Relaxed structures from a DFT study of CoAl (Pm-3m); under a constant hydrostatic pressure of 4 GPa, in shear on (110) along [001]

They can include metastable forms, forms that only their symmetry keeps from distorting, and reference structures, such as a clean host or a free molecule. Many lattices were held, and may come from another functional.

The crystal (CoAl), relaxed in r2SCAN with the lattice free, under a hydrostatic pressure of 4 GPa:
{"group": "Pm-3m", "cell": {"a": 2.802}, "sites": [["Al", "1b", 0.5, 0.5, 0.5], ["Co", "1a", 0, 0, 0]]}

The crystal (CoAl), relaxed in r2SCAN with its shear strain held at 1.4% and its other strains free, under a hydrostatic pressure of 4 GPa:
{"group": "C2/m", "cell": {"a": 3.964, "b": 3.962, "c": 2.802, "beta": 90.8}, "sites": [["Al", "2d", 0, 0.5, 0.5], ["Co", "2a", 0, 0, 0]]}

The crystal (CoAl), relaxed in r2SCAN with its shear strain held at 3.5% and its other strains free, under a hydrostatic pressure of 4 GPa:
{"group": "C2/m", "cell": {"a": 3.972, "b": 3.961, "c": 2.801, "beta": 92.0}, "sites": [["Al", "2d", 0, 0.5, 0.5], ["Co", "2a", 0, 0, 0]]}

The crystal (CoAl), relaxed in r2SCAN with its shear strain held at 7% and its other strains free, under a hydrostatic pressure of 4 GPa:
{"group": "C2/m", "cell": {"a": 3.998, "b": 3.958, "c": 2.797, "beta": 93.98}, "sites": [["Al", "2d", 0, 0.5, 0.5], ["Co", "2a", 0, 0, 0]]}

The crystal (CoAl), relaxed in r2SCAN with its shear strain held at 10.5% and its other strains free, under a hydrostatic pressure of 4 GPa:
{"group": "C2/m", "cell": {"a": 4.039, "b": 3.953, "c": 2.792, "beta": 95.91}, "sites": [["Al", "2d", 0, 0.5, 0.5], ["Co", "2a", 0, 0, 0]]}

The crystal (CoAl), relaxed in r2SCAN with its shear strain held at 14% and its other strains free, under a hydrostatic pressure of 4 GPa:
{"group": "C2/m", "cell": {"a": 4.094, "b": 3.947, "c": 2.787, "beta": 97.79}, "sites": [["Al", "2d", 0, 0.5, 0.5], ["Co", "2a", 0, 0, 0]]}

The crystal (CoAl), relaxed in r2SCAN with its shear strain held at 17.5% and its other strains free, under a hydrostatic pressure of 4 GPa:
{"group": "C2/m", "cell": {"a": 4.161, "b": 3.94, "c": 2.78, "beta": 99.59}, "sites": [["Al", "2d", 0, 0.5, 0.5], ["Co", "2a", 0, 0, 0]]}

The crystal (CoAl), relaxed in r2SCAN with its shear strain held at 21% and its other strains free, under a hydrostatic pressure of 4 GPa:
{"group": "C2/m", "cell": {"a": 4.236, "b": 3.934, "c": 2.773, "beta": 101.33}, "sites": [["Al", "2d", 0, 0.5, 0.5], ["Co", "2a", 0, 0, 0]]}

The crystal (CoAl), relaxed in r2SCAN with its shear strain held at 24.5% and its other strains free, under a hydrostatic pressure of 4 GPa:
{"group": "C2/m", "cell": {"a": 4.315, "b": 3.931, "c": 2.765, "beta": 103.0}, "sites": [["Al", "2d", 0, 0.5, 0.5], ["Co", "2a", 0, 0, 0]]}

The crystal (CoAl), relaxed in r2SCAN with its shear strain held at 31.5% and its other strains free, under a hydrostatic pressure of 4 GPa:
{"group": "C2/m", "cell": {"a": 4.49, "b": 3.93, "c": 2.748, "beta": 106.14}, "sites": [["Al", "2d", 0, 0.5, 0.5], ["Co", "2a", 0, 0, 0]]}

The crystal (CoAl), relaxed in r2SCAN with its shear strain held at 35% and its other strains free, under a hydrostatic pressure of 4 GPa:
{"group": "C2/m", "cell": {"a": 4.581, "b": 3.932, "c": 2.738, "beta": 107.62}, "sites": [["Al", "2d", 0, 0.5, 0.5], ["Co", "2a", 0, 0, 0]]}

The crystal (CoAl), relaxed in r2SCAN with its shear strain held at 28% and its other strains free, under a hydrostatic pressure of 4 GPa:
{"group": "C2/m", "cell": {"a": 4.4, "b": 3.929, "c": 2.757, "beta": 104.6}, "sites": [["Al", "2d", 0, 0.5, 0.5], ["Co", "2a", 0, 0, 0]]}

The crystal (CoAl), relaxed in PBEsol with the lattice free, under a hydrostatic pressure of 4 GPa:
{"group": "Pm-3m", "cell": {"a": 2.805}, "sites": [["Al", "1b", 0.5, 0.5, 0.5], ["Co", "1a", 0, 0, 0]]}

The crystal (CoAl), relaxed in PBEsol with its shear strain held at 1.4% and its other strains free, under a hydrostatic pressure of 4 GPa:
{"group": "C2/m", "cell": {"a": 3.969, "b": 3.967, "c": 2.805, "beta": 90.8}, "sites": [["Al", "2d", 0, 0.5, 0.5], ["Co", "2a", 0, 0, 0]]}

The crystal (CoAl), relaxed in PBEsol with its shear strain held at 3.5% and its other strains free, under a hydrostatic pressure of 4 GPa:
{"group": "C2/m", "cell": {"a": 3.977, "b": 3.967, "c": 2.804, "beta": 92.0}, "sites": [["Al", "2d", 0, 0.5, 0.5], ["Co", "2a", 0, 0, 0]]}

The crystal (CoAl), relaxed in PBEsol with its shear strain held at 7% and its other strains free, under a hydrostatic pressure of 4 GPa:
{"group": "C2/m", "cell": {"a": 4.005, "b": 3.964, "c": 2.799, "beta": 93.98}, "sites": [["Al", "2d", 0, 0.5, 0.5], ["Co", "2a", 0, 0, 0]]}

The crystal (CoAl), relaxed in PBEsol with its shear strain held at 10.5% and its other strains free, under a hydrostatic pressure of 4 GPa:
{"group": "C2/m", "cell": {"a": 4.049, "b": 3.959, "c": 2.792, "beta": 95.9}, "sites": [["Al", "2d", 0, 0.5, 0.5], ["Co", "2a", 0, 0, 0]]}

The crystal (CoAl), relaxed in PBEsol with its shear strain held at 14% and its other strains free, under a hydrostatic pressure of 4 GPa:
{"group": "C2/m", "cell": {"a": 4.106, "b": 3.953, "c": 2.786, "beta": 97.77}, "sites": [["Al", "2d", 0, 0.5, 0.5], ["Co", "2a", 0, 0, 0]]}

The crystal (CoAl), relaxed in PBEsol with its shear strain held at 17.5% and its other strains free, under a hydrostatic pressure of 4 GPa:
{"group": "C2/m", "cell": {"a": 4.174, "b": 3.948, "c": 2.778, "beta": 99.57}, "sites": [["Al", "2d", 0, 0.5, 0.5], ["Co", "2a", 0, 0, 0]]}

The crystal (CoAl), relaxed in PBEsol with its shear strain held at 21% and its other strains free, under a hydrostatic pressure of 4 GPa:
{"group": "C2/m", "cell": {"a": 4.251, "b": 3.942, "c": 2.77, "beta": 101.3}, "sites": [["Al", "2d", 0, 0.5, 0.5], ["Co", "2a", 0, 0, 0]]}

The crystal (CoAl), relaxed in PBEsol with its shear strain held at 24.5% and its other strains free, under a hydrostatic pressure of 4 GPa:
{"group": "C2/m", "cell": {"a": 4.333, "b": 3.937, "c": 2.762, "beta": 102.96}, "sites": [["Al", "2d", 0, 0.5, 0.5], ["Co", "2a", 0, 0, 0]]}

The crystal (CoAl), relaxed in PBEsol with its shear strain held at 31.5% and its other strains free, under a hydrostatic pressure of 4 GPa:
{"group": "C2/m", "cell": {"a": 4.512, "b": 3.936, "c": 2.743, "beta": 106.08}, "sites": [["Al", "2d", 0, 0.5, 0.5], ["Co", "2a", 0, 0, 0]]}

The crystal (CoAl), relaxed in PBEsol with its shear strain held at 35% and its other strains free, under a hydrostatic pressure of 4 GPa:
{"group": "C2/m", "cell": {"a": 4.603, "b": 3.938, "c": 2.734, "beta": 107.56}, "sites": [["Al", "2d", 0, 0.5, 0.5], ["Co", "2a", 0, 0, 0]]}

The crystal (CoAl), relaxed in PBEsol with its shear strain held at 28% and its other strains free, under a hydrostatic pressure of 4 GPa:
{"group": "C2/m", "cell": {"a": 4.42, "b": 3.936, "c": 2.753, "beta": 104.56}, "sites": [["Al", "2d", 0, 0.5, 0.5], ["Co", "2a", 0, 0, 0]]}

The crystal (CoAl), relaxed in RPBE with the lattice free, under a hydrostatic pressure of 4 GPa:
{"group": "Pm-3m", "cell": {"a": 2.852}, "sites": [["Al", "1b", 0.5, 0.5, 0.5], ["Co", "1a", 0, 0, 0]]}

The crystal (CoAl), relaxed in RPBE with its shear strain held at 1.4% and its other strains free, under a hydrostatic pressure of 4 GPa:
{"group": "C2/m", "cell": {"a": 4.034, "b": 4.033, "c": 2.851, "beta": 90.8}, "sites": [["Al", "2d", 0, 0.5, 0.5], ["Co", "2a", 0, 0, 0]]}

The crystal (CoAl), relaxed in RPBE with its shear strain held at 3.5% and its other strains free, under a hydrostatic pressure of 4 GPa:
{"group": "C2/m", "cell": {"a": 4.043, "b": 4.032, "c": 2.85, "beta": 92.0}, "sites": [["Al", "2d", 0, 0.5, 0.5], ["Co", "2a", 0, 0, 0]]}

The crystal (CoAl), relaxed in RPBE with its shear strain held at 7% and its other strains free, under a hydrostatic pressure of 4 GPa:
{"group": "C2/m", "cell": {"a": 4.072, "b": 4.03, "c": 2.845, "beta": 93.98}, "sites": [["Al", "2d", 0, 0.5, 0.5], ["Co", "2a", 0, 0, 0]]}

The crystal (CoAl), relaxed in RPBE with its shear strain held at 10.5% and its other strains free, under a hydrostatic pressure of 4 GPa:
{"group": "C2/m", "cell": {"a": 4.117, "b": 4.025, "c": 2.838, "beta": 95.9}, "sites": [["Al", "2d", 0, 0.5, 0.5], ["Co", "2a", 0, 0, 0]]}

The crystal (CoAl), relaxed in RPBE with its shear strain held at 14% and its other strains free, under a hydrostatic pressure of 4 GPa:
{"group": "C2/m", "cell": {"a": 4.175, "b": 4.019, "c": 2.832, "beta": 97.77}, "sites": [["Al", "2d", 0, 0.5, 0.5], ["Co", "2a", 0, 0, 0]]}

The crystal (CoAl), relaxed in RPBE with its shear strain held at 17.5% and its other strains free, under a hydrostatic pressure of 4 GPa:
{"group": "C2/m", "cell": {"a": 4.245, "b": 4.013, "c": 2.825, "beta": 99.57}, "sites": [["Al", "2d", 0, 0.5, 0.5], ["Co", "2a", 0, 0, 0]]}

The crystal (CoAl), relaxed in RPBE with its shear strain held at 21% and its other strains free, under a hydrostatic pressure of 4 GPa:
{"group": "C2/m", "cell": {"a": 4.323, "b": 4.007, "c": 2.817, "beta": 101.3}, "sites": [["Al", "2d", 0, 0.5, 0.5], ["Co", "2a", 0, 0, 0]]}

The crystal (CoAl), relaxed in RPBE with its shear strain held at 24.5% and its other strains free, under a hydrostatic pressure of 4 GPa:
{"group": "C2/m", "cell": {"a": 4.407, "b": 4.002, "c": 2.81, "beta": 102.96}, "sites": [["Al", "2d", 0, 0.5, 0.5], ["Co", "2a", 0, 0, 0]]}

The crystal (CoAl), relaxed in RPBE with its shear strain held at 31.5% and its other strains free, under a hydrostatic pressure of 4 GPa:
{"group": "C2/m", "cell": {"a": 4.59, "b": 4.001, "c": 2.792, "beta": 106.07}, "sites": [["Al", "2d", 0, 0.5, 0.5], ["Co", "2a", 0, 0, 0]]}

The crystal (CoAl), relaxed in RPBE with its shear strain held at 35% and its other strains free, under a hydrostatic pressure of 4 GPa:
{"group": "C2/m", "cell": {"a": 4.683, "b": 4.002, "c": 2.783, "beta": 107.54}, "sites": [["Al", "2d", 0, 0.5, 0.5], ["Co", "2a", 0, 0, 0]]}

The crystal (CoAl), relaxed in RPBE with its shear strain held at 28% and its other strains free, under a hydrostatic pressure of 4 GPa:
{"group": "C2/m", "cell": {"a": 4.496, "b": 4.0, "c": 2.801, "beta": 104.55}, "sites": [["Al", "2d", 0, 0.5, 0.5], ["Co", "2a", 0, 0, 0]]}
